Simulation summary

HSE06 ΔSCF on r2SCAN+rVV10 geometries gives an N atom (bonded to 2 C and Hf, and to Si of the surface) of intact adsorbed Hf(NEtMe)4 on amorphous SiO2 with 4.1 OH per nm² (coverage 0.69 per nm²) (remark: not checked against measurements; one small patch, and a learned potential made the glass; the surface is metastable, as it has a lower form; at best metastable, as a reacted form is lower) a nitrogen 1s core-level shift (CLS) from the N site with 2 C and one Hf as nearest neighbours in an isolated Hf(NEtMe)4 molecule of 1.72 eV.

ωB97X-D3(BJ) predicts that the gas-phase TS connecting the reactants H$_2$O and Si(NH$_2$)(OSiH$_3$)$_3$ with the products NH$_3$ and Si(OH)(OSiH$_3$)$_3$ (singlet path; second reactant: a molecular model of an amino group on oxide; surface modeled: silicon oxynitride) has a d(Si–O) of the forming bond of 2.30 angstrom and a Mayer bond order of the forming Si-O bond of 0.26.

transition-state theory on r2SCAN+rVV10 gives the reaction SiH2Cl2(g) → SiHCl2* + H* (dissociative adsorption) at the two atoms of one dimer (bare Ge and bare Ge) on clean strained Ge(001)-(2×1), ε$_∥$ = −1.5% (lateral cell area of 2.48 nm²) (remark: this method missed its lab check on barriers) a log₁₀ of the rate of crossing the barrier from the gas, per free site, in s⁻¹, at p = 1 Torr and T = 300 °C of 0.0, a log₁₀ of the rate of crossing the barrier from the gas, per free site, in s⁻¹, at p = 1 Torr and T = 400 °C of 0.2, a log₁₀ of the rate of crossing the barrier from the gas, per free site, in s⁻¹, at p = 1 Torr and T = 500 °C of 0.3, a log10(k/s⁻¹) from the adsorbed state at 300 °C of 7.3, a log10(k/s⁻¹) from the adsorbed state at 400 °C of 7.9 and a log10(k/s⁻¹) from the adsorbed state at 500 °C of 8.4.

r2SCAN gives an O atom (bonded to 1 In, 2 Ga and 1 Zn; 3.13 Å from the defect) at interstitial H (charge -1; as a hydroxyl; nearest metals Zn at 2.3 Å, Zn at 2.6 Å, In at 2.9 Å, In at 3.0 Å and In at 3.3 Å) in reduced-density amorphous InGaZnO$_4$ (ρ = 5.24 g cm⁻³) (remark: not checked against measurements; a learned potential made the glass; metals trap two of the electrons, and in HSE06 such forms are almost never as stable as charge +1; without the cell's charged background, about 0.2 eV higher per unit of positive charge; with the core hole its sign may differ) an O 1s binding energy shift without final-state effects, relative to the O average in the defect-free film of -0.14 eV and an O 1s binding energy shift in the initial-state approximation, relative to the same atom without the defect of -0.10 eV.

r2SCAN+rVV10 gives a free-standing (-201) film of 6 cation layers cut from β (C2/m) Ga2O3 (indexed on a 12.2 × 3.0 × 5.8 Å cell, 2×1 cell, with 4 H2O taken up on each face per 45 Å² cell) (remark: not checked against measurements; some molecules are loosely bound and turn easily; sensitive to the arrangement of H; the k-mesh can miss a band edge) a depth of the bulk conduction band minimum below the mean vacuum level of the two faces of 4.17 eV.

r2SCAN+rVV10//rev-vdW-DF2 gives the CH$_2$CHCCH adsorbate on Rh(211) (remark: the same calculation in rev-vdW-DF2 missed its lab check; the slab's lower magnetic state isn't used) a ΔE$_{ads}$ (negative for stable adsorption) of -4.40 eV and a formation energy referenced to gas-phase CH$_4$ and H$_2$ of 3.23 eV.

r2SCAN with HSE06 band edges predicts that the Mg$_{\mathrm{Al}}$ defect in Al$_7$BN$_8$ (space group Cm) (ordered alloy, Wyckoff 4b, NN: 4 N, d$_{avg}$ = 1.90 Å, growth limit of lowest defect formation energy, Δμ(Mg) = -0.85 eV, Δμ(Al) = -2.23 eV vs. elements) (remark: the host itself is unstable; the chemical potentials are unsure; an unsure finite-size correction; not checked against measurements) has a ΔE$_f$(q = +3) with the Fermi energy at the VBM of -0.34 eV.

ωB97M-V//r2SCAN+rVV10 predicts that the reaction OH* + phenol → OPh* + H2O on non-crystalline Al$_2$O$_3$ with 7.2 surface OH groups per square nanometer (slab cell with a surface area of 1.11 nm²) (remark: r2SCAN+rVV10 missed its lab check on barriers; includes a surface proton's move; one patch of a glass that a learned potential made; the slab has a lower form) has an activation energy E$_a$ referenced to the adsorbed state of 0.87 eV.

r2SCAN+rVV10 predicts that the reaction Si-H + H2 → Si-H + H2 of one molecule with one Si-H bond in amorphous Si:H at 10 at.% H concentration (cell composition H$_{12}$Si$_{108}$) (one typical site, bond length 1.5 Å, first shell of attacked Si: H 1.50 Å, Si 2.38 Å, Si 2.39 Å, Si 2.41 Å, first shell of leaving H: 1 Si) (remark: a learned potential made the glass; other bonds change too; some cells of the glass have a lower form) has a transition-state ΔZPE with respect to the free molecule and the bare glass of 0.05 eV.

r2SCAN+rVV10 gives the reaction Si-Si + H2O → Si-OH + H-Si of one molecule with one Si-Si bond in amorphous hydrogenated silicon-rich nitride (SiN:H) with 13 atomic percent hydrogen (simulation cell Si$_{52}$N$_{56}$H$_{16}$) (at one 2.37 Å bond picked for a low product, with the attacked Si bonded to 3 N and 1 Si, and the leaving Si to 3 N and 1 Si at angles of 98°, 98° and 117° to the bond, with the molecule beside it, before it reacts) (remark: the glass is a bond-switching model) an atoms-in-molecules (AIM) charge on the Si undergoing attack of 2.43 e, a Bader charge on the leaving Si atom of 2.17 e, a net Bader charge on the reacting molecule's O of -1.30 e and a q$_{Bader}$(transferred H) of 0.61 e.

HISS predicts that the Be$_{\mathrm{Hf}}$ defect in monoclinic HfO$_2$ (space group P2$_1$/c) (spin magnetic moments of 0 and 1 μB in charge states 0 and -1, respectively, metastable in charge state 0) (remark: it has rearranged away from the named sites; the same atoms are lower as another defect; a lower electronic state was found; one charge is never the lowest (negative U); the host also self-traps holes; such barriers missed their lab check, and real ones can be far lower) has a classical h⁺ capture barrier (CCD curve crossing, q$_{initial}$ = -1) of 0.41 eV.

LAK on r2SCAN geometries predicts that an O atom (bonded to 3 In and 1 Ga; to 2 In and 1 Ga without the defect; 2.70 Å from the defect) at an O vacancy holding two H (charge +2; as one H on metal and a hydroxyl; the missing O was bonded to 3 In and 1 Ga; nearest metals In at 2.1 Å, Ga at 2.1 Å, In at 2.4 Å, In at 2.6 Å and In at 3.3 Å) in amorphous In-Ga mixed oxide with a molar In-to-Ga ratio of 2:1 (remark: such values missed their lab check; a learned potential made the glass) has a ¹⁷O quadrupolar coupling constant C_Q of 3.07 MHz.

rev-vdW-DF2//r2SCAN+rVV10 gives AlCl3 on Cl-terminated Si0.5Ge0.5(100)-(2×1), with one Cl per dimer atom (molecular adsorption, coverage 0.82 nm⁻²) (remark: not checked against measurements; one random arrangement of the alloy) an adsorption energy with respect to 1/2 Al$_2$Cl$_6$(g) of 0.08 eV.

HSE06 predicts that an adatom of Ge on free-standing monolayer 2H-WSe2 (remark: such sites, shapes and spins missed their lab check) has a vertical distance of Ge above the outermost atomic plane, charge +1 of 1.98 angstrom, a Bader charge of Ge for the defect in charge state +1 of 0.58 e, a net magnetic moment from spin at q = 0 of 2 Bohr magnetons, a d$_{min}$(Ge–Se) in charge state 0 of 2.50 angstrom, a vertical distance of Ge above the outermost atomic plane, charge 0 of 2.47 angstrom and a Bader charge of Ge for the defect in charge state 0 of 0.12 e.

r2SCAN predicts that tin-doped InP (F-43m) with a dopant concentration of 3.1×10²⁰ atoms/cm³ (1.56% of the indium replaced) (periodic neutral dopants, pristine r2SCAN+rVV10 cell) (remark: the same calculation in HSE06 missed its lab check) has a relative change in optical effective mass due to spin-orbit coupling for the undoped host with rigid bands at the same electron density of 0.0 %.

ωB97X-D3(BJ) predicts that gaseous n-C3F7I⁻ (doublet, anion of: heptafluoro-1-iodopropane) has a least positive Hirshfeld charge at a single F center of -0.11 e, a Hirshfeld charge of the most positive fluorine atom of -0.08 e, a least positive Hirshfeld charge at a single C center of -0.01 e, a Hirshfeld charge of the most positive carbon atom of 0.18 e, a charge on the I atom from Hirshfeld population analysis (HPA) of -0.59 e and a lowest spin population on an individual fluorine atom from Hirshfeld analysis of 0.00.